First-principles data

formula; system; theory; remark; work function [eV]; lab value
(0001)-oriented 4H-Ag surface; 16.9 Å thick layer; GGA-PBEsol; doubtful: the k-mesh, or the interpolation on it, may be too coarse; 4.43; Ag (fcc (A1), Fm-3m): work function = 4.5 eV